formula  symmetry  method  remark  B/G ratio  P-wave velocity V_P [km/s]  transverse sound velocity [km/s]  average sound velocity [km/s]  Debye temperature θ_D [K]  glass limit of κ_lat [W m⁻¹ K⁻¹]
orthorhombic MgIr4B3  Pmmm  r2SCAN meta-GGA  metallic, and in good metals electrons carry most of the heat  2.16  5.27  2.82  3.15  412  1.2